| Crystal | Symmetry | Theory | Remark | Mixing enthalpy with respect to F-43m TaFe4Cd and F-43m TaMn4Cd [meV atom⁻¹] |
|---|---|---|---|---|
| Ta2MnFe7Cd2 | Pm | hybrid DFT (HSE06) | doubtful: it includes the strain energy of another functional's geometry | -4.674 |